DFT results

Within r2SCAN+rVV10, the band of the Zn-C stretch of CH2 bonded to C and Zn (one mode per cell) at the reacting site before the step ZnEt* → Zn* + Et* (earlier: ZnEt2 dissociates at its bond to Et) on bare Ir(111) (1.0 nm² cell) (remark: noisy force constants) is found to have a Cartesian force constant between the bond's two atoms (along the bond) of 9.2 eV/Å².